Simulation summary

| Formula | System | Theory | Remark | Result |
|---|---|---|---|---|
| O vacancy near the a-Al2O3/c-In2O3(001) (bixbyite) interface | 4.7 Å into the bixbyite In2O3 from interface 1, at a site bonded to 4 In | DFT-r2SCAN | one site in one model; shallow levels aren't counted | stable charge state across the band gap of bixbyite In2O3 2 e |
| ferroelectric orthorhombic zirconia | Zr-site Ti (TiZr) | DFT-r2SCAN | the spin is unsure | number of unpaired electrons in the +2 charge state 0.0; number of unpaired electrons in the 0 charge state 0.0; number of unpaired electrons in the -1 charge state 1; number of unpaired electrons in the -2 charge state 2; on-site magnetic moment of Ti in the -1 charge state, integrated over the PAW sphere 0.87 μB; on-site magnetic moment of Ti in the -2 charge state, integrated over the PAW sphere 1.43 μB |
| gas-phase reaction Si(CH3)3(OH) → Si(CH2)(CH3)2 + H2O | - | r2SCAN+rVV10//PBE0-D3(BJ) | not checked against measurements | reaction enthalpy Δ_rH at T = 298 K 320.7 kJ/mol |
| OH-terminated amorphous SiO2 (4.1 OH nm⁻²) | reaction O-H* + SiH2(NEt2)2 → O-SiH2(NEt2)* + HNEt2 (SiH2(NEt2)2 = bis(diethylamino)silane) at a full inhibitor layer of (dimethylamino)trimethylsilane (bound by SiMe3(NMe2) + H* → SiC3H9* + C2H7N; 2.8 per nm²), less one molecule per cell,, surface cell area 1.45 nm² | r2SCAN+rVV10 | one patch of a glass that a learned potential made; the slab has a lower form | r‡(H–N) for the reacting atoms 1.09 Å; r‡(Si–O) for the reacting atoms 2.48 Å; r‡(O–H) for the reacting atoms 1.51 Å; r‡(Si–N) for the reacting atoms 1.88 Å |